{"formula": "yttrium monoaluminate (YAlO₃)", "sg": "R32, no. 155", "case": "+1.2% uniaxial deformation along [11̄00]", "xc": "MACE-MPA-0 (machine-learned potential)", "lowest Γ-point phonon frequency excluding acoustic modes (imaginary reported as negative) [cm-1]": 127.0}
{"formula": "SnGe", "sg": "P6₃mc, no. 186", "case": "-1.2% biaxial strain parallel to (112̄0)", "xc": "DFT-LDA", "lowest Γ-point phonon frequency excluding acoustic modes (imaginary reported as negative) [cm-1]": 31.11}
{"formula": "SiGe", "sg": "R3m, no. 160", "case": "under biaxial strain of +2.4% in the (0001) plane, other dimensions fixed", "xc": "PET-MAD-S 1.6 (machine-learned potential)", "lowest Γ-point phonon frequency excluding acoustic modes (imaginary reported as negative) [cm-1]": 104.1}
{"formula": "hexagonal WSi2", "sg": "P6222", "xc": "DFT-LDA", "lowest Γ-point phonon frequency excluding acoustic modes (imaginary reported as negative) [cm-1]": 157.4}